DFT results

MoO2Cl2 adsorbed on a full inhibitor layer of (diethylamino)trimethylsilane (bound by SiMe3(NEt2) → C4H10N* + SiC3H9*; 1.3 per nm²) on bare Mo(110) (1.54 nm² cell) was studied in r²SCAN+rVV10, where its shortest adsorbate–surface O–Mo distance (O of the adsorbate, Mo of the surface) equals 2.03 Å, its z(Mo, precursor) − z(top heavy atom, undisturbed layer) equals 0.6 Å and its sum of the Bader net atomic charges over the adsorbed molecule equals -0.89 e.